Task: estimate the r2SCAN meta-GGA result for neutral antisite aluminum on the phosphorus sublattice (AlP) (next to 4 In) in AlAs2In4P3 [Imm2, #44] (periodic cell with 30 atoms).
Answer: mean radial shift ⟨Δr⟩ of the defect's first neighbours (negative if inward) 0.069 Å and largest displacement magnitude among host-lattice atoms 0.145 Å

Q: What does SOGGA give for the (100) surface of U2Fe2Sn [P4/mbm] (10.8 Å film)?
A: The density of states within about 0.2 eV of the Fermi energy is 1.522 states/eV per atom.

Task: estimate the r²SCAN+rVV10 result for CoF2O6S2 [P-3, #147].
Answer: volume per atom 12.8 A^3/atom

Q: What does HSE06 hybrid DFT give for a neutral gallium interstitial (Ga(i)) in GaGeMg2 [P21/m, #11] (32-atom cell, μ_i = μ_i(pure element)) (remark: doubtful: it includes the strain energy of another functional's geometry)?
A: The formation energy is 1.50 eV.